First-principles data

crystal; space group; system; theory; remark; result
Mo(110)-(2×1) with 0.5 ML of O in threefold hollow sites; -; "Si atom (in C3H9Si; bonded to 3 C, and to O of the surface) of reacted SiMe3(OMe) (split into C3H9Si (on O) and CH3O (on Mo)), coverage 0.89 per nm²"; PBEsol ΔSCF on r2SCAN+rVV10 geometries; "its lab check passed, but had no case like this; other products may be lower"; Si 2p3/2 binding energy (referenced to the Fermi level, calibrated to one measured line) 101.04 eV
SiMe3F adsorbed on amorphous Al2O3 with 7.2 OH per nm²; -; coverage 0.90 per nm², intact; RPBE-D3//r2SCAN+rVV10; "not checked against measurements; one small patch, and a learned potential made the glass; the surface is metastable, as it has a lower form"; E_slab+ads − E_slab − E_ads,free -0.69 eV
alpha-quartz silica; P3221; Al incorporated on the Si sublattice (Al_Si), net spin 1 μB at charge 0 and 0 μB at charge -1; DD-r2SCAN; "the carrier changes its orbital on the way; such barriers missed their lab check, and real ones can be far lower"; Marcus barrier for hole capture in charge state -1 0.30 eV
electron-impact ion-pair formation from gas-phase Mo(C4H6)(CO)4 producing Mo(C4H6)(CO)3⁻ and CO⁺; -; ligand: butadiene; r2SCAN-D4//ωB97X-D3(BJ); not checked against measurements; thermochemical threshold at 0 K 13.47 eV
the gas-phase reaction TiCl3(NMe2) → TiHCl3 + MeN=CH2; -; -; r2SCAN-D4//PBE0-D3(BJ); not checked against measurements; molar enthalpy of reaction, Δ_rH_m, at 298 K 248.0 kJ/mol
a 4-atom Ni cluster on bare ZrN(100); -; lowest form found, unreacted with the surface; r2SCAN+rVV10; "this method missed its lab check; the flat form isn't level"; "cluster binding energy per atom vs. separated adatoms on the surface (positive = bound) 0.54 eV; reaction energy for cluster(N) → cluster(N−1) + isolated adatom, all adsorbed 0.89 eV; E/atom above the bulk metal 0.99 eV; binding energy per atom relative to free atoms (positive = bound) 3.86 eV; fragmentation energy into adsorbed clusters of 2 and 2 atoms 0.64 eV"
Si (silicon); -; interstitial Sc (Sc_i), charge 0, spin 3/2, about Td symmetry, nucleus: Sc with 10 Si at 2.50 to 2.79 Å, part of the defect and with the most spin; PBEsol on HSE06 geometries; "the ground state is unsure; sensitive to the k-mesh"; site spin magnetisation (Voronoi-cell integration) 0.469 electrons
subsurface interstitial H under the Si-terminated MnP-type RhSi(011) surface; -; axes b < a < c, 1.3 H atoms/nm², most stable site 2.15 to 4.3 Å deep; RPBE on rescaled rev-vdW-DF2 geometries; the same calculation in rev-vdW-DF2 missed its lab check on pure metals; "E_abs = E(host + H) − E(host) − ½ E(H2, gas) 0.75 eV; energy difference ΔE with respect to H at the surface adsorption site 0.86 eV"
the Σ21 (4-21)[11-2] symmetric tilt grain boundary in fcc Cu; -; -; GGA-PBEsol; the same calculation in r2SCAN missed its lab check; grain boundary formation energy 0.911 J/m²
O vacancy with added H near the amorphous HfO2/amorphous InGaZn4O7 interface; -; 0.9 Å into the amorphous InGaZn4O7 from interface 2; HSE06 hybrid DFT; "one site in one model; the passivant doesn't stay bonded at the defect; a nearby site is lower; a lower state of another sort isn't counted; includes a wider rearrangement of the stack; not checked against measurements"; E_bind of H (isolated-atom reference, positive = stable against loss of the atom), EF at the amorphous InGaZn4O7 CBM 3.37 eV
gas-phase dissociation Nb(NtBu)(NEt2)2⁻ → Nb(NEt2)2⁻ + NtBu; -; -; ωB97M-V//ωB97X-D3(BJ); "not checked against measurements; the double hybrid and the other functionals disagree"; dissociation energy D_0 5.52 eV
a-InGaZnO4 cooled at a rate of 270 × 10¹² K/s; -; "O atom (bonded to 1 In and 3 Zn; 3.80 Å from the defect) at interstitial H (charge -1; as a hydroxyl; nearest metals Ga at 2.4 Å, In at 2.5 Å, Zn at 2.6 Å, In at 2.7 Å and Zn at 2.7 Å)"; HSE06 on r2SCAN geometries; "such values missed their lab check; a learned potential made the glass; it may ionize in a larger cell; metals trap two of the electrons, and in HSE06 such forms are almost never as stable as charge +1; includes a lasting rearrangement of the glass"; ¹⁷O quadrupolar coupling constant C_Q 2.46 MHz
2×1 reconstruction of the Si0.5Ge0.5 (100) surface terminated with one hydrogen per dimerized atom; -; reaction Si-H* + SiH2Cl2 → Si-Cl* + SiH3Cl, 1.22 nm² cell, gas at 10 Pa; transition-state theory on HSE06-D3(BJ)//r2SCAN+rVV10; "r2SCAN+rVV10 missed its lab check on sticking probabilities; one random arrangement of the alloy; with estimated vibrations"; common logarithm of the forward reaction rate coefficient (per second, from the adsorbed state) at 250 °C -1.6
reaction Ru(cymene)* → Ru* + cymene* on Ru(0001); -; cymene: p-cymene; harmonic transition-state theory on optB88-vdW//rev-vdW-DF2; "the same calculation in rev-vdW-DF2 missed its lab check on barriers; the saddle has no imaginary mode on a rigid slab"; "log10(k1/s⁻¹), forward step, T = 200 °C 3.0; log10(k1/s⁻¹), forward step, T = 300 °C 4.5; log10(k1/s⁻¹), forward step, T = 400 °C 5.6; log10 of the reverse rate constant in s⁻¹ at 300 °C, per site at unit coverages 4.0"
gas-phase dissociative ionization e⁻ + GaMeCl2 → GaCl2⁺ + CH3 + 2 e⁻; -; -; r2SCAN-D4//ωB97X-D3(BJ); not checked against measurements; thermochemical threshold at 0 K 11.24 eV
non-crystalline In–Ga–Zn oxide with [In]:[Ga]:[Zn] = 1:3:2; -; "Zn atom (bonded to 5 O; 3.80 Å from the defect) at interstitial H (charge -1; as H on metal; nearest metals Zn at 1.7 Å, Zn at 2.1 Å, Ga at 2.5 Å, In at 3.2 Å and Zn at 3.4 Å)"; LAK on r2SCAN geometries; "such values missed their lab check; a learned potential made the glass; usually not the lowest form at this charge"; nuclear quadrupole coupling constant C_Q of ⁶⁷Zn -21.6 MHz
amorphous WO3 with 4.1 OH/nm² (model of the native oxide on W); -; reaction O-H* + HfCp2Me2 → O-Hf(C5H5)2Me* + CH4 (HfCp2Me2 = bis(cyclopentadienyl)dimethylhafnium), 1.46 nm² cell, gas at 10 Pa; transition-state theory on r2SCAN+rVV10; "this method missed its lab check on sticking probabilities; a lower path may exist; one patch of a glass that a learned potential made"; "log10 of the net rate per site in s⁻¹ at 150 °C, for this reaction in the absence of competing ones 4.1; log10 of the net rate per site in s⁻¹ at 250 °C, for this reaction in the absence of competing ones 4.1; log10 of the net rate per site in s⁻¹ at 350 °C, for this reaction in the absence of competing ones 3.9; log10 of the net rate per site in s⁻¹ at 450 °C, for this reaction in the absence of competing ones 3.4"
GaSb (gallium antimonide); F-43m; N on Sb's site at the intrinsic stacking fault on (111), charge 0; PBEsol on r2SCAN geometries; not checked against measurements; "E_seg at the site nearest the fault plane, negative for binding 0.016 eV; segregation energy at the lowest-energy site near the fault (negative = bound) 0.001 eV"
monoclinic zirconia; -; Mg incorporated on the Zr sublattice (Mg_Zr); HSE06 hybrid DFT; this charge state isn't settled; "d_min(Mg–O), q = -2 2.04 angstrom; Mg displacement from the ideal lattice site, charge state -2 0.09 angstrom"
Co(C2H4)Cl* fragmentation step giving CoCl* + C2H4* on an Co(0001) slab; -; -; rev-vdW-DF2; this method puts whole depositions too far uphill; reaction energy with each species adsorbed separately 0.28 eV
first-order saddle point on the gas-phase protolysis pathway from TiI4 + H2O2 to Ti(OOH)I3 + HI; -; singlet path; ωB97X-D3(BJ); -; "bond-breaking Ti···I distance 3.69 angstrom; MBO of the breaking Ti–I bond 0.14; bond-breaking H···O distance 1.19 angstrom; MBO of the breaking H–O bond 0.47; Ti-O distance (forming bond) 2.00 angstrom; Mayer bond order of the developing titanium–oxygen bond 1.06"
missing O atom near the interface of amorphous HfO2 with amorphous In2O3; -; 0.5 Å into the amorphous In2O3 from interface 2, at a site bonded to 1 Hf + 2 In; HISS; "one site in one model; one charge is only metastable; the glass itself may hold the carrier; the same calculation in HSE06 missed its lab check"; E(+1/0) − EV, with EV of amorphous In2O3 3.01 eV
gas-phase abstraction Ir(MeCp)(cod) + H → Ir(cyclo[CH2CH2CHCHCH2CHCHCH])(MeCp) + H2; -; cod: 1,5-cyclooctadiene; transition-state theory with Eckart tunneling on PBE0-D3(BJ)//ωB97X-D3(BJ); not checked against measurements; "log10 k_HPL at 100 °C (k in cm³/molecule/s) -11.1; log10 k_HPL at 200 °C (k in cm³/molecule/s) -10.9; log10 k_HPL at 300 °C (k in cm³/molecule/s) -10.8; log10 k_HPL at 400 °C (k in cm³/molecule/s) -10.7"
reactant complex (RC) of the oxidative addition RhCl(CO)(g) + HI(g) → RhHClI(CO)(g); -; triplet; ωB97M-V//ωB97X-D3(BJ); not checked against measurements; ΔH_298 with respect to the isolated reactants -44.8 kJ/mol